{"compound": "CsRbMgCrH6", "space_group": "P3m1, #156", "system": "no spin", "method": "DFT-r2SCAN", "mean atomic volume [Å³/atom]": 17}
{"compound": "TaNbAs2", "space_group": "Pc", "method": "PET-MAD-S 1.6 (machine-learned potential)", "Hill-averaged shear modulus GH [GPa]": 91.67, "aggregate Young's modulus Y (VRH) [GPa]": 230.3, "polycrystalline Poisson's ratio ν (Hill average)": 0.256, "longitudinal sound velocity vl (polycrystalline) [km s⁻¹]": 5.270, "transverse wave speed cT in a polycrystalline solid [km s⁻¹]": 3.018, "Debye temperature from elastic wave velocities [K]": 384.6}
{"compound": "Sc3AlO6", "space_group": "R3, #146", "system": "at 9 GPa", "method": "DFT-r2SCAN", "lattice parameter along the a axis [Å]": 5.152, "cell parameter along the c axis [Å]": 13.58, "mass per unit volume [g cm⁻³]": 4.117, "average nearest-neighbor distance ⟨dNN⟩ [Å]": 1.945, "mean distance d_avg of the 6 nearest atoms from the Sc site [Å]": 2.104}
{"compound": "Nb3HfO8", "space_group": "Pmmm, #47", "system": "-2% uniaxial strain along [100]", "method": "DFT-PBEsol", "average DOS within approximately ±0.4 eV of the Fermi level [states/eV per atom]": 0.415, "energy relative to the unstrained structure [meV atom⁻¹]": 3.655, "uniaxial stress (+ tensile, − compressive) [GPa]": -5.286}
{"compound": "NiAgCu2", "space_group": "P2/m, #10", "method": "DFT-r2SCAN", "remark": "doubtful: it includes the strain energy of another functional's geometry", "enthalpy of formation [eV per atom]": 0.2}
{"compound": "TlYbS2", "space_group": "P63/mmc", "system": "on the lattice of CsYbS2", "method": "MS2", "remark": "4f levels left out", "theoretical E_gap [eV]": 1.3}
{"compound": "Zr3Pd2Ni2Bi2Sb2", "space_group": "Pm, #6", "method": "DFT-PBEsol", "average DOS within approximately ±0.4 eV of the Fermi level [states/eV per atom]": 0.485}
{"compound": "Mn5Rh", "space_group": "Cmmm, #65", "method": "DFT-PBEsol", "total magnetic moment per atom [μB per atom]": 0.0}
{"compound": "LaNiO6Br", "space_group": "P312, #149", "system": "spins parallel", "method": "DFT-HSE06", "maximum atom-resolved spin moment [Bohr magnetons]": 1.678}
{"compound": "InSb4Se7", "space_group": "P-3m1", "system": "on the lattice of InSb4Te7", "method": "MS2", "average DOS within approximately ±0.4 eV of the Fermi level [states/eV per atom]": 0.272}
{"compound": "chalcopyrite MgGeP2", "system": "at 3 GPa", "method": "DFT-PBEsol", "mean atomic volume [Å³/atom]": 21}
{"compound": "Ca2Au5Al2", "space_group": "P4/mmm, #123", "method": "rSCAN", "remark": "doubtful: it includes the strain energy of another functional's geometry", "enthalpy of formation [eV per atom]": -0.6}
{"compound": "BaGeV2O8", "space_group": "P-3m1, #164", "method": "DFT-HSE06", "theoretical E_gap [eV]": 4.6}
{"compound": "Hf2RuPdP2", "space_group": "Fdd2, #43", "method": "DFT-r2SCAN", "theoretical E_gap [eV]": 1.0}
{"compound": "YGa3", "space_group": "I4/mmm", "method": "HISS", "mean atomic volume [Å³/atom]": 20}
{"compound": "CuAs2O4", "space_group": "P42/mbc", "method": "PBE0", "maximum atom-resolved spin moment [Bohr magnetons]": 0.742}